Computed values

crystal, space group, case, theory, remark, highest-frequency Γ mode without LO–TO splitting [cm⁻¹]
MoPtS2Se2, P-6m2, -, BEEF-vdW, doubtful: it relaxed to a cell whose proportions differ from the given one's by over 8%; without LO-TO splitting, 328
CaAsH, "P21/m, #11", on the lattice of SrAsH, PBEsol, without LO-TO splitting, 1875
ZrPtNi4, F-43m, at 7.5 GPa, HSE06, without LO-TO splitting, 398
AgNi2VS4, "P-42m, #111", -1.2% uniaxial strain along [110], MACE-MPA-0 (machine-learned potential), without LO-TO splitting, 368
TiNbMoSi5, P4/mmm, -, HSE06, without LO-TO splitting, 363
BaYTe2, P4/mmm, -, PBEsol, without LO-TO splitting, 169
GaBNSb, "Pmc21, #26", -, PBEsol, without LO-TO splitting, 1161
P2SSe2, "R-3m, #166", -, rVV10, without LO-TO splitting, 352
Pb2AlNbO6, Fm-3m, -, r2SCAN, without LO-TO splitting, 814
CaMgZnAl, F-43m, at 4.5 GPa, PET-MAD-S 1.6 (machine-learned potential), without LO-TO splitting, 283
Sb3Se2, "R-3m, #166", -, HSE06, without LO-TO splitting, 188
titanium diselenide, "P63mc, #186", +0.8% biaxial strain in the (0001) plane, r2SCAN+D3(BJ), without LO-TO splitting, 313